Computed values

substitutional I at the Co site 3.8 Å below the Si-terminated CoSi$_{2}$(111) surface by r2SCAN+rVV10 on rescaled rev-vdW-DF2 geometries (remark: the same calculation in rev-vdW-DF2 missed its lab check on pure metals; the thin clean slab is slightly more stable with its upper planes slid) → substitution energy (I taken from gaseous HI minus ½ H2, Co returned to ferromagnetic solid Co) 4.86 eV
2H-MoS2 (P63/mmc), In on Mo's site by HSE06 (remark: a lower state may be missing; not checked against measurements) → highest stable charge 0.00 e
Si_Al at the 180° domain wall parallel to (11-20) in hexagonal wurtzite AlN, the armchair inversion boundary, charge +1, one defect per 107 Å² of wall, wall moving held flat by HSE06 on r2SCAN+rVV10 geometries (remark: not checked against measurements; uncorrected for its images' field, which can attract the wall) → barrier for the wall to step through the defect (easier direction) 2.624 eV, barrier for the wall to step through the defect (harder direction) 2.624 eV, highest overall climb for the wall to pass the defect (easier direction) 2.628 eV, highest overall climb for the wall to pass the defect (harder direction) 2.628 eV
gaseous CF2Br2, name: dibromodifluoromethane by PBE0-D3(BJ)//ωB97X-D3(BJ) (remark: not checked against measurements) → adiabatic electron affinity 1.27 eV, anion vertical detachment energy 3.01 eV
initially bare Cu(100), after adsorbing 15.8 H per nm², reaction 1/2 H2(g) → H(surface), 1.01 nm² cell by RPBE//r2SCAN+rVV10 (remark: r2SCAN+rVV10 missed its lab check; a rebuilt layer, which a real surface needn't reach) → mean reaction energy (from zero up to this coverage) 0.06 eV, mean reaction energy (from 11.8 per nm² up to this coverage) 0.33 eV
gas-phase reaction SiMe3(iPr) → SiHMe3 + propene by transition-state theory on CCSD(T)//PBE0-D3(BJ) (remark: not checked against measurements) → log10 of the high-pressure rate constant in s⁻¹ (200 °C) -28.8, log10 of the high-pressure rate constant in s⁻¹ (300 °C) -21.5, log10 of the high-pressure rate constant in s⁻¹ (400 °C) -16.3
an adlayer of chd on Rh(211), 1.78 nm² cell, chd: 1,3-cyclohexadiene by rev-vdW-DF2 → work function (2.2 per nm²) 3.87 eV, mean Bader charge per adsorbate (2.2 per nm²) -0.15 e, work function (3.4 per nm²) 3.63 eV, mean Bader charge per adsorbate (3.4 per nm²) -0.22 e
Ta(NH$_{2}$)Br$_{2}$(ads) → TaBr$_{2}$(ads) + NH$_{2}$(ads) on ε-TaN(10-11) (N termination) by optB88-vdW//rev-vdW-DF2 (remark: this method puts whole depositions too far uphill) → reaction energy (each species adsorbed separately) -0.25 eV
Ca–Br pair (neutral atoms, isolated), lowest electronic state found, relative to the separate atoms by scalar-relativistic ωB97M-V (remark: not checked against measurements) → interaction energy (2 Å apart) -0.503 eV, interaction energy (2.2 Å apart) -2.581 eV
amorphous In-Zn oxide (In:Zn = 1:3), Zn atom (bonded to 4 O; 3.67 Å from the defect) at interstitial H (charge -1; as H on metal; nearest metals Zn at 1.8 Å, Zn at 1.9 Å, In at 2.1 Å, Zn at 2.9 Å and Zn at 3.0 Å) by r²SCAN (remark: such values missed their lab check; a learned potential made the glass; usually not the lowest form at this charge) → quadrupole coupling C_Q of ⁶⁷Zn 20.4 MHz, field-gradient asymmetry η 0.59
heavily doped β-Ga$_{2}$O$_{3}$ (C2/m) in which Ti occupies 2.5% of the Ga positions (N_Ti = 9.5×10²⁰ cm⁻³), periodic array of neutral dopants, site beside 6 O, at the undoped r2SCAN lattice, no spin-orbit coupling by LAK on r2SCAN geometries (remark: not checked against measurements; dopant states pin the Fermi level, so the carrier count is an estimate) → mean energy of the second-lowest minority-spin Ti d level in the conduction band (above the valence band edge) 6.02 eV, bottom of the second-lowest minority-spin Ti d level in the conduction band (above the valence band edge) 5.91 eV, top of the second-lowest minority-spin Ti d level in the conduction band (above the valence band edge) 6.11 eV, filling of the second-lowest minority-spin Ti d level in the conduction band 0.0 %, share on Ti of the second-lowest minority-spin Ti d level in the conduction band 61 %
Mg–P pair (neutral atoms, isolated), lowest electronic state found, head-on collision, by centre-of-mass energy by scalar-relativistic MP2 (remark: not checked against measurements) → distance of closest approach (at 3 eV) 1.737 Å, distance of closest approach (at 10 eV) 1.472 Å, distance of closest approach (at 30 eV) 1.136 Å, distance of closest approach (at 100 eV) 0.816 Å, distance of closest approach (at 300 eV) 0.597 Å, distance of closest approach (at 1000 eV) 0.3769 Å
amorphous Si$_{3}$N$_{4}$ with 4.3 NH$_{2}$ and 4.3 NH per 100 Å² of surface, reaction C4H11N* → C4H8 + H2N* + H* at a full inhibitor layer of butylamine (bound by BuNH2 → C4H11N*; 1.7 per nm²), 1.16 nm² cell by transition-state theory on optB88-vdW//r2SCAN+rVV10 (remark: r2SCAN+rVV10 missed its lab check on layers' densities and losses; its edge-sharing tetrahedra may be unusually reactive; one patch of a glass that a learned potential made; other bonds change too; the initial surface has a lower form; the loss may only thin the layer; the slab has a lower form) → log10 of the net rate per site in s⁻¹, ignoring competing reactions (150 °C) -4.3, log10 of the net rate per site in s⁻¹, ignoring competing reactions (250 °C) -1.0, log10 of the net rate per site in s⁻¹, ignoring competing reactions (350 °C) 1.2, log10 of the net rate per site in s⁻¹, ignoring competing reactions (450 °C) 2.8
Pca2_1 ZrO$_{2}$ (100) slab in vacuum (6 cation layers), polar axis c, with 1 × (3 O replaced by 2 N) on each face per 26 Å² cell by r2SCAN+rVV10 (remark: not checked against measurements) → mean bond length of N bound to 4 cations (inside the film) 2.04 Å, mean Bader charge of N bound to 4 cations (inside the film) -1.60 e
orthorhombic Ga$_{2}$Rh$_{5}$As (Pbam), r2SCAN structure, axes c < a < b by HSE06 → ballistic conductance per area (across the (111) plane) 0.425 ×10¹⁵ S/m²
In-Ga-Zn oxide (amorphous, 2:1:1 metal atomic ratio), O atom (bonded to 3 In and 1 Zn at 1.96 to 2.27 Å), defect-free, quenched sample 7 by r2SCAN with semicore states (remark: such values missed their lab check; a learned potential made the glass) → quadrupole coupling C_Q of ¹⁷O 2.10 MHz
cubic NbC (columbium carbide) (Fm-3m), cobalt diffusion by exchange with a vacancy, on C's site, paired with a vacancy of C by optB86b-vdW on r2SCAN geometries (remark: not checked against measurements; activation energies built on it missed their lab check) → migration barrier (in all three dimensions) 2.38 eV, top of the highest hop in which the guest moves (above the lowest guest-vacancy pair) 1.44 eV
rutile tin(IV) oxide (P4$_{2}$/mnm), $\mathrm{V_{Sn}}$-mediated $\mathrm{Ti_{Sn}}$ diffusion, path: the lowest for long-range travel along one line, charge -4 by PBEsol (remark: not checked against measurements) → migration barrier 3.03 eV, migration volume (positive if pressure raises the barrier) -0.2 Å³, slope of the migration barrier with tensile biaxial strain in the (001) plane -37 meV/%, slope of the migration barrier with tensile strain under uniaxial stress along [100] (minimum over orientations) -95 meV/%, slope of the migration barrier with tensile strain under uniaxial stress along [100] (maximum over orientations) 81 meV/%
a-Ta$_{2}$O$_{5}$ with a surface OH coverage of 4.7 per nm², reaction O-H* + HfCl4 → O-HfCl3* + HCl, 1.27 nm² cell by optB88-vdW//r2SCAN+rVV10 (remark: not checked against measurements; one patch of a glass that a learned potential made; the slab has a lower form) → reaction energy (from the separated reactants to the adsorbed products) -1.76 eV
otherwise H-covered Ge(001)-2×1, band of the Ge-Si stretch of SiH3 bonded to Ge (2 modes per cell) at the reacting site after the step Si2H6(g) → SiH3* + SiH3* (at the two atoms of one dimer (bare Ge and bare Ge)), 2.6 nm² cell by PBEsol (remark: not checked against measurements; the product may have lower forms) → infrared intensity (per cell, field normal to the surface) 0.0 km/mol
amorphous hydrogenated silicon carbonitride (a-SiCN:H) containing 21 at.% hydrogen (Si$_{46}$N$_{32}$C$_{26}$H$_{28}$ model), reaction Si-C + NH3 → Si-NH2 + H-C of one molecule with one Si-C bond, at one 1.96 Å bond picked for a low transition state, with the attacked Si bonded to 1 H and 3 C, and the leaving C to 4 Si at angles of 87°, 99° and 117° to the bond, before the molecule comes by r2SCAN+rVV10 (remark: the glass is a bond-switching model) → Bader charge of the attacked Si 2.72 e, Bader charge of the leaving C -2.71 e
gaseous SbCl2(NHMe), name: dichloro(methylamido)antimony by ωB97X-D3(BJ) → zero-point energy 1.549 eV
CoO + Cl⁺ + 2e⁻ channel in the electron ionization of gas-phase CoOCl by CCSD(T)//ωB97X-D3(BJ) (remark: not checked against measurements; some of this molecule's thresholds have a large triples correction) → thermochemical threshold energy at 0 K 16.93 eV
a-InGaZnO$_{4}$ at a low density of 5.24 g/cm³, O atom (bonded to 1 In and 2 Ga; 2.73 Å from the defect) at interstitial H (charge -1; as a hydroxyl; nearest metals Zn at 2.4 Å, In at 2.6 Å, In at 3.0 Å, Ga at 3.2 Å and Ga at 3.2 Å) by LAK on r2SCAN geometries (remark: such values missed their lab check; a learned potential made the glass; metals trap two of the electrons, and in HSE06 such forms are almost never as stable as charge +1; includes a lasting rearrangement of the glass) → quadrupole coupling C_Q of ¹⁷O 3.51 MHz
trigonal Al$_{3}$Ni$_{2}$(11-21) surface (P-3m1), outer planes as cut: Al/Al/Ni/Al at depths of 0.0/0.6/0.9/1.2 Å, axes: 4.0 × 4.0 × 4.9 Å by rev-vdW-DF2 (remark: not checked against measurements) → surface energy (at mid-range chemical potentials) 1.85 J/m², surface energy (Al-poor limit) 1.95 J/m², surface energy (Al-rich limit) 1.76 J/m²
polar orthorhombic HfO$_{2}$ containing Sn on 3.12% of cation sites and uncompensated V_O on 3.12% of O sites, stress-free, one quasi-random Hf31SnO62 cell, uniform polarization reversal through the tetragonal structure by PBEsol (remark: the same calculation in r2SCAN+rVV10 missed its lab check; real films switch at far lower fields) → intrinsic coercive field from the path's steepest slope (forward) 13.7 MV/cm, intrinsic coercive field from the path's steepest slope (backward) 13.6 MV/cm
cubic RhAl (rhodium aluminide) (Pm-3m), Ti substituting for Al at the (110) antiphase boundary, with a shift of 1/2[1-11], after sliding sideways from the ideal structure by PBEsol on r2SCAN geometries (remark: not checked against measurements) → segregation energy (on the site nearest the fault plane, negative if bound) -0.320 eV
surface reaction MoO$_{2}$F_ads → MoO$_{2}$_ads + F_ads on single-crystal Mo(321) by RPBE//rev-vdW-DF2 → activation barrier from the adsorbed reactant 0.33 eV
transition state in the aqueous cleavage of the Hf-O bond of Hf(OH)3-OSi(OH)3 (a cluster model of a silicate of Hf) by acid hydrolysis with H3O⁺, 3 further explicit waters, etchant at 1 mol/L, hydrolysis; at this point: Hf-O breaks by ωB97M-V/SMD//B3LYP-D4 → Hf-O Wiberg bond order (bond to the leaving group) 0.06, intrinsic atomic orbital charge on the central Hf 1.86 e, intrinsic atomic orbital charge on the leaving O -0.88 e
fcc aluminum bicrystal with a Σ3 [1-10] asymmetric tilt boundary joining (110) and (114) planes by RPBE (remark: not checked against measurements) → work of separation 1.54 J/m²
amorphous TiO2, one H2 molecule, at one cell's lowest site, centred 2.49 Å from the nearest atom of the undisturbed glass, closest contact H to O 2.33 Å by PBE0-D3(BJ) on r2SCAN+rVV10 geometries (remark: not checked against measurements; a learned potential made the glass) → solution energy (from the free gas, negative if bound) -0.02 eV
AlH(CH3) adsorbed on Al-terminated RuAl(100) precovered with 22.3 Ru per nm², 1.07 nm² cell by r2SCAN+rVV10//rev-vdW-DF2 (remark: the same calculation in rev-vdW-DF2 missed its lab check on clean surfaces; a bond is so stretched that an adsorbate may be little more than its pieces; the program warned about an electronic state; the layer is metastable) → formation energy (against Al(s) and CH4(g)) -2.74 eV, change in adsorption energy from the clean surface (positive if weaker) -2.96 eV